Boltzmann equation in r2SCAN+rVV10, with Tm's mass set to 123.2 predicts that rhombohedral Tm$_2$SnTe (thulium tin telluride) in R$\bar{3}$m, #166 (temperature: 300, mass of: Tm, mass: 123.2) (remark: without scattering by electrons; metallic, and in good metals electrons carry most of the heat; the lattice part leaves out scattering by electrons, so may be too high) has a b-direction κ$_{ph}$ at 300 K from the Peierls–Boltzmann equation at the r²SCAN level, with one element assigned a different atomic mass of 12.54 W/(m K) and a c-axis lattice thermal conductivity at 300 K from the Boltzmann transport equation in r2SCAN with the atomic mass of one element altered of 12.69 W/(m K). Boltzmann equation in r2SCAN, with S's mass set to 128 predicts that orthorhombic NaGd$_4$S$_5$ (sodium gadolinium sulfide) in Immm, #71 (temperature: 300, mass of: S, mass: 128.0) (remark: without scattering by electrons or spins; metallic, and in good metals electrons carry most of the heat; the lattice part leaves out scattering by electrons, so may be too high) has a b-direction κ$_{ph}$ at 300 K from the Peierls–Boltzmann equation at the r²SCAN level, with one element assigned a different atomic mass of 15.27 W/(m K) and a c-axis lattice thermal conductivity at 300 K from the Boltzmann transport equation in r2SCAN with the atomic mass of one element altered of 6.61 W/(m K). Boltzmann equation in r2SCAN, with P's mass set to 204.4 gives TlP in F-43m (temperature: 300, mass of: P, mass: 204.4) (remark: without scattering by electrons; metallic, and in good metals electrons carry most of the heat; the lattice part leaves out scattering by electrons, so may be too high) a b-direction κ$_{ph}$ at 300 K from the Peierls–Boltzmann equation at the r²SCAN level, with one element assigned a different atomic mass of 9.48 W/(m K) and a c-axis lattice thermal conductivity at 300 K from the Boltzmann transport equation in r2SCAN with the atomic mass of one element altered of 9.48 W/(m K). Boltzmann equation in r2SCAN+rVV10, with Cd's mass set to 200.6 predicts that Hg2CdTe3 in Cc (temperature: 300, mass of: Cd, mass: 200.6) (remark: without scattering by electrons) has a b-direction κ$_{ph}$ at 300 K from the Peierls–Boltzmann equation at the r²SCAN level, with one element assigned a different atomic mass of 0.62 W/(m K) and a c-axis lattice thermal conductivity at 300 K from the Boltzmann transport equation in r2SCAN with the atomic mass of one element altered of 0.68 W/(m K). Boltzmann equation in r2SCAN+rVV10, with S's mass set to 127.6 predicts that monoclinic Zr$_3$Te$_4$S$_2$ in C2/m, #12 (temperature: 300, mass of: S, mass: 127.6) (remark: without scattering by electrons; metallic, and in good metals electrons carry most of the heat; the lattice part leaves out scattering by electrons, so may be too high) has a b-direction κ$_{ph}$ at 300 K from the Peierls–Boltzmann equation at the r²SCAN level, with one element assigned a different atomic mass of 7.75 W/(m K) and a c-axis lattice thermal conductivity at 300 K from the Boltzmann transport equation in r2SCAN with the atomic mass of one element altered of 0.94 W/(m K). Boltzmann equation in r2SCAN, with Pb's mass set to 118.7 gives monoclinic PbCu$_2$CdSeS$_3$ in Cm, #8 (temperature: 300, mass of: Pb, mass: 118.7) (remark: without scattering by electrons; metallic, and in good metals electrons carry most of the heat; the lattice part leaves out scattering by electrons, so may be too high) a b-direction κ$_{ph}$ at 300 K from the Peierls–Boltzmann equation at the r²SCAN level, with one element assigned a different atomic mass of 4.82 W/(m K) and a c-axis lattice thermal conductivity at 300 K from the Boltzmann transport equation in r2SCAN with the atomic mass of one element altered of 4.19 W/(m K). Boltzmann equation in r2SCAN, with Hg's mass set to 69.7 predicts that rhombohedral HgGaSbTe in R3m, #160 (temperature: 300, mass of: Hg, mass: 69.7) (remark: without scattering by electrons) has a b-direction κ$_{ph}$ at 300 K from the Peierls–Boltzmann equation at the r²SCAN level, with one element assigned a different atomic mass of 3.24 W/(m K) and a c-axis lattice thermal conductivity at 300 K from the Boltzmann transport equation in r2SCAN with the atomic mass of one element altered of 2.62 W/(m K). Boltzmann equation in r2SCAN, with Mg's mass set to 40.1 predicts that monoclinic SrMgCoN$_2$ (strontium magnesium cobalt nitride) in C2/m, #12 (temperature: 300, mass of: Mg, mass: 40.1) (remark: without scattering by spins) has a b-direction κ$_{ph}$ at 300 K from the Peierls–Boltzmann equation at the r²SCAN level, with one element assigned a different atomic mass of 7.24 W/(m K) and a c-axis lattice thermal conductivity at 300 K from the Boltzmann transport equation in r2SCAN with the atomic mass of one element altered of 7.08 W/(m K). Boltzmann equation in r2SCAN, with Ga's mass set to 300 predicts that orthorhombic La$_3$GaTe$_2$ (lanthanum gallium telluride) in Fddd, #70 (temperature: 300, mass of: Ga, mass: 300.0) (remark: without scattering by electrons; metallic, and in good metals electrons carry most of the heat; the lattice part leaves out scattering by electrons, so may be too high) has a b-direction κ$_{ph}$ at 300 K from the Peierls–Boltzmann equation at the r²SCAN level, with one element assigned a different atomic mass of 4.38 W/(m K) and a c-axis lattice thermal conductivity at 300 K from the Boltzmann transport equation in r2SCAN with the atomic mass of one element altered of 3.11 W/(m K). Boltzmann equation in r2SCAN, with Ba's mass set to 300 gives rhombohedral Ba$_3$Ir$_2$O$_9$ (barium iridium oxide) in R$\bar{3}$c, #167 (temperature: 300, mass of: Ba, mass: 300.0) (remark: without scattering by spins) a b-direction κ$_{ph}$ at 300 K from the Peierls–Boltzmann equation at the r²SCAN level, with one element assigned a different atomic mass of 1.61 W/(m K) and a c-axis lattice thermal conductivity at 300 K from the Boltzmann transport equation in r2SCAN with the atomic mass of one element altered of 1.46 W/(m K). Boltzmann equation in r2SCAN, with V's mass set to 200 gives orthorhombic MgVO$_3$ (magnesium vanadium oxide) in Cmcm, #63 (temperature: 300, mass of: V, mass: 200.0) (remark: without scattering by spins) a b-direction κ$_{ph}$ at 300 K from the Peierls–Boltzmann equation at the r²SCAN level, with one element assigned a different atomic mass of 9.52 W/(m K) and a c-axis lattice thermal conductivity at 300 K from the Boltzmann transport equation in r2SCAN with the atomic mass of one element altered of 11.35 W/(m K). Boltzmann equation in r2SCAN+rVV10, with Sb's mass set to 74.9 gives cubic In$_4$SbAs$_3$ in P$\bar{4}$3m, #215 (temperature: 300, mass of: Sb, mass: 74.9) (remark: without scattering by electrons) a b-direction κ$_{ph}$ at 300 K from the Peierls–Boltzmann equation at the r²SCAN level, with one element assigned a different atomic mass of 17.38 W/(m K) and a c-axis lattice thermal conductivity at 300 K from the Boltzmann transport equation in r2SCAN with the atomic mass of one element altered of 17.38 W/(m K). Boltzmann equation in r2SCAN+rVV10, with Hg's mass set to 112.4 predicts that tetragonal HgSnAs$_2$ (mercury tin arsenide) in I$\bar{4}$2d, #122 (temperature: 300, mass of: Hg, mass: 112.4) (remark: without scattering by electrons) has a b-direction κ$_{ph}$ at 300 K from the Peierls–Boltzmann equation at the r²SCAN level, with one element assigned a different atomic mass of 1.57 W/(m K) and a c-axis lattice thermal conductivity at 300 K from the Boltzmann transport equation in r2SCAN with the atomic mass of one element altered of 1.49 W/(m K). Boltzmann equation in r2SCAN, with P's mass set to 74.9 predicts that tetragonal RaMn$_2$P$_2$ (radium manganese phosphide) in I4/mmm, #139 (temperature: 300, mass of: P, mass: 74.9) (remark: without scattering by spins) has a b-direction κ$_{ph}$ at 300 K from the Peierls–Boltzmann equation at the r²SCAN level, with one element assigned a different atomic mass of 5.67 W/(m K) and a c-axis lattice thermal conductivity at 300 K from the Boltzmann transport equation in r2SCAN with the atomic mass of one element altered of 2.89 W/(m K). Boltzmann equation in r2SCAN, with N's mass set to 42 predicts that rhombohedral Nb$_3$N$_2$ (niobium nitride) in R$\bar{3}$c, #167 (temperature: 300, mass of: N, mass: 42.0) (remark: without scattering by electrons; metallic, and in good metals electrons carry most of the heat; the lattice part leaves out scattering by electrons, so may be too high) has a b-direction κ$_{ph}$ at 300 K from the Peierls–Boltzmann equation at the r²SCAN level, with one element assigned a different atomic mass of 29.77 W/(m K) and a c-axis lattice thermal conductivity at 300 K from the Boltzmann transport equation in r2SCAN with the atomic mass of one element altered of 30.24 W/(m K). Boltzmann equation in r2SCAN, with In's mass set to 12 predicts that monoclinic In$_2$Zr$_3$Te$_6$ (indium zirconium telluride) in C2/m, #12 (temperature: 300, mass of: In, mass: 12.0) (remark: without scattering by electrons; metallic, and in good metals electrons carry most of the heat; the lattice part leaves out scattering by electrons, so may be too high) has a b-direction κ$_{ph}$ at 300 K from the Peierls–Boltzmann equation at the r²SCAN level, with one element assigned a different atomic mass of 1.11 W/(m K) and a c-axis lattice thermal conductivity at 300 K from the Boltzmann transport equation in r2SCAN with the atomic mass of one element altered of 0.57 W/(m K). Boltzmann equation in r2SCAN, with La's mass set to 30 gives orthorhombic La$_2$SiP in Cmcm, #63 (temperature: 300, mass of: La, mass: 30.0) (remark: without scattering by electrons; metallic, and in good metals electrons carry most of the heat; the lattice part leaves out scattering by electrons, so may be too high) a b-direction κ$_{ph}$ at 300 K from the Peierls–Boltzmann equation at the r²SCAN level, with one element assigned a different atomic mass of 6.03 W/(m K) and a c-axis lattice thermal conductivity at 300 K from the Boltzmann transport equation in r2SCAN with the atomic mass of one element altered of 23.77 W/(m K). Boltzmann equation in r2SCAN, with S's mass set to 1 gives orthorhombic Zr$_3$AuS (zirconium gold sulfide) in Cmcm, #63 (temperature: 300, mass of: S, mass: 1.0) (remark: without scattering by electrons; metallic, and in good metals electrons carry most of the heat; the lattice part leaves out scattering by electrons, so may be too high) a b-direction κ$_{ph}$ at 300 K from the Peierls–Boltzmann equation at the r²SCAN level, with one element assigned a different atomic mass of 1.96 W/(m K) and a c-axis lattice thermal conductivity at 300 K from the Boltzmann transport equation in r2SCAN with the atomic mass of one element altered of 3.18 W/(m K). Boltzmann equation in r2SCAN, with As's mass set to 150 gives orthorhombic HfAsTe in Immm, #71 (temperature: 300, mass of: As, mass: 150.0) (remark: without scattering by electrons; metallic, and in good metals electrons carry most of the heat; the lattice part leaves out scattering by electrons, so may be too high) a b-direction κ$_{ph}$ at 300 K from the Peierls–Boltzmann equation at the r²SCAN level, with one element assigned a different atomic mass of 12.37 W/(m K) and a c-axis lattice thermal conductivity at 300 K from the Boltzmann transport equation in r2SCAN with the atomic mass of one element altered of 9.59 W/(m K). Boltzmann equation in r2SCAN, with Sm's mass set to 24 predicts that SmCrB4 in Pbam (temperature: 300, mass of: Sm, mass: 24.0) (remark: without scattering by electrons or spins; metallic, and in good metals electrons carry most of the heat; the lattice part leaves out scattering by electrons, so may be too high) has a b-direction κ$_{ph}$ at 300 K from the Peierls–Boltzmann equation at the r²SCAN level, with one element assigned a different atomic mass of 34.16 W/(m K) and a c-axis lattice thermal conductivity at 300 K from the Boltzmann transport equation in r2SCAN with the atomic mass of one element altered of 52.53 W/(m K). Boltzmann equation in r2SCAN+rVV10, with N's mass set to 56 predicts that W2N in P63/mmc (temperature: 300, grain: 20, mass of: N, mass: 56.0) (remark: without scattering by electrons; metallic, and in good metals electrons carry most of the heat; the lattice part leaves out scattering by electrons, so may be too high) has a b-direction κ$_{ph}$ at 300 K from the Peierls–Boltzmann equation at the r²SCAN level, with one element assigned a different atomic mass of 59.28 W/(m K), a c-axis lattice thermal conductivity at 300 K from the Boltzmann transport equation in r2SCAN with the atomic mass of one element altered of 31.27 W/(m K) and an average lattice thermal conductivity at 300 K for a grain size of 20 nm (BTE, r2SCAN, atomic mass of one element modified) of 12.33 W/(m K). Boltzmann equation in r2SCAN, with Hf's mass set to 91.2 predicts that trigonal HfTiInN (hafnium titanium indium nitride) in P$\bar{3}$m1, #164 (temperature: 300, mass of: Hf, mass: 91.2) (remark: without scattering by electrons; metallic, and in good metals electrons carry most of the heat; the lattice part leaves out scattering by electrons, so may be too high) has a b-direction κ$_{ph}$ at 300 K from the Peierls–Boltzmann equation at the r²SCAN level, with one element assigned a different atomic mass of 20.68 W/(m K) and a c-axis lattice thermal conductivity at 300 K from the Boltzmann transport equation in r2SCAN with the atomic mass of one element altered of 6.08 W/(m K). Boltzmann equation in r2SCAN+rVV10, with Ge's mass set to 28.1 gives LiBa2AlGe2 in Ibam (temperature: 300, mass of: Ge, mass: 28.1) (remark: without scattering by electrons; metallic, and in good metals electrons carry most of the heat; the lattice part leaves out scattering by electrons, so may be too high) a b-direction κ$_{ph}$ at 300 K from the Peierls–Boltzmann equation at the r²SCAN level, with one element assigned a different atomic mass of 2.36 W/(m K) and a c-axis lattice thermal conductivity at 300 K from the Boltzmann transport equation in r2SCAN with the atomic mass of one element altered of 4.39 W/(m K). Boltzmann equation in r2SCAN, with Ga's mass set to 27 predicts that rhombohedral Mg$_2$GaCr$_3$S$_8$ (magnesium gallium chromium sulfide) in R$\bar{3}$m, #166 (temperature: 300, mass of: Ga, mass: 27.0) (remark: without scattering by spins) has a b-direction κ$_{ph}$ at 300 K from the Peierls–Boltzmann equation at the r²SCAN level, with one element assigned a different atomic mass of 15.21 W/(m K) and a c-axis lattice thermal conductivity at 300 K from the Boltzmann transport equation in r2SCAN with the atomic mass of one element altered of 12.88 W/(m K).